* 4H-SiC(0001), with one H on each top Si atom, recoil ejection of C from the surface, kick 50° from the outward normal at a random open azimuth to the C atom, which has 4 C-Si bonds to the surface and lies 2.10 Å below the highest atom, 0.98 nm² cell at 0 K, one trajectory after a recoil of 21.06 eV: r2SCAN molecular dynamics upward displacement of the C atom at 4.67 fs 0.52 Å, upward displacement of the C atom at 10.02 fs 1.02 Å, upward displacement of the C atom at 16.2 fs 1.55 Å, upward displacement of the C atom at 22.5 fs 2.06 Å, upward displacement of the C atom at 28.93 fs 2.51 Å, upward displacement of the C atom at 37.51 fs 3.03 Å